First-principles data

Within r²SCAN+D4, a (110) slab of Sr₅N₂Se₂ (space group No. 12) (9.2 Å film) is found to have an electron affinity of 2.56 eV.